Simulation summary

Crystal; Space group; System; Functional; Remark; Result
Ag3(SeO4)F; P-43m; -; r2SCAN; -; "electron Frohlich coupling 1.73; electron polaron binding 60 meV; electron polaron mass 0.47 m_e; hole Frohlich coupling 3.88; hole polaron binding 140 meV; hole polaron mass 4.2 m_e"
Mn(N2H5)2(SO4)2; P-1; -; r2SCAN+U+rVV10; -; "vibrational free energy (50 K) 195 meV/atom; vibrational free energy (100 K) 194 meV/atom; vibrational free energy (200 K) 188 meV/atom; vibrational free energy (298 K) 178 meV/atom; vibrational free energy (600 K) 124 meV/atom; vibrational free energy (1000 K) 13 meV/atom"
AgGaTe2; P-4m2; n-type carriers; HSE06 + spin-orbit coupling; -; "Seebeck coefficient at 900 K (doping 1e+18 per cm³) -217 μV/K; Seebeck coefficient at 900 K (doping 1e+19 per cm³) -256 μV/K; Seebeck coefficient at 900 K (doping 1e+20 per cm³) -140 μV/K"
ZrTi2N4; Cmcm; holes; r2SCAN + spin-orbit coupling; The undoped crystal's own electrons and holes change the coefficient by 10 μV/K or more up to 10²¹ per cm³ at 300 K, up to 10²¹ at 600 K and up to 10²¹ at 900 K, and the second set's often at heavier doping and lower temperature too. Those values hang on the overlap, and on giving electrons and holes the same relaxation time. r2SCAN can close a real gap. HSE06 gives these bands no gap; "highest power factor over relaxation time (300 K) 0.64 ×10¹⁰ W/(m K² s); highest power factor over relaxation time (600 K) 3.7 ×10¹⁰ W/(m K² s); highest power factor over relaxation time (900 K) 7.7 ×10¹⁰ W/(m K² s)"
KMgH3; Pm-3m; -; r2SCAN; -; "vibrational free energy (50 K) 111 meV/atom; vibrational free energy (100 K) 110 meV/atom; vibrational free energy (200 K) 103 meV/atom; vibrational free energy (298 K) 91 meV/atom; vibrational free energy (600 K) 27 meV/atom; vibrational free energy (1000 K) -106 meV/atom"
CaCd2As2; P-3m1; n-type carriers; r2SCAN + spin-orbit coupling; The undoped crystal's own electrons and holes change the coefficient by 10 μV/K or more up to 10¹⁸ per cm³ at 900 K, and the second set's often at heavier doping and lower temperature too. Those values hang on the gap, and on giving electrons and holes the same relaxation time. r2SCAN usually makes a gap too narrow. HSE06 gives these bands a gap of 0.87 eV; "Seebeck coefficient at 900 K (doping 1e+18 per cm³) -400 μV/K; Seebeck coefficient at 900 K (doping 1e+19 per cm³) -251 μV/K; Seebeck coefficient at 900 K (doping 1e+20 per cm³) -131 μV/K"
BaTe3; P-421m; electrons; HSE06 + spin-orbit coupling; -; "Seebeck coefficient at 900 K (doping 1e+18 per cm³) -661 μV/K; Seebeck coefficient at 900 K (doping 1e+19 per cm³) -467 μV/K; Seebeck coefficient at 900 K (doping 1e+20 per cm³) -278 μV/K; Seebeck coefficient at 900 K (doping 1e+21 per cm³) -120 μV/K"
AgIn3Se5; P1; -; r2SCAN+rVV10 and r2SCAN; signs depend on the cell's orientation; "piezoelectric stress coefficient (e21) 0.06 C/m²; piezoelectric stress coefficient (e22) 0.01 C/m²; piezoelectric stress coefficient (e23) 0.06 C/m²; piezoelectric stress coefficient (e24) 0.04 C/m²; piezoelectric stress coefficient (e25) -0.17 C/m²; piezoelectric stress coefficient (e26) 0.09 C/m²"